{"formula": "LiNaPb2BrCl5", "sg": "P1", "xc": "DFT-HSE06", "average distance from Br to its 4 nearest neighbors [Å]": 2.957}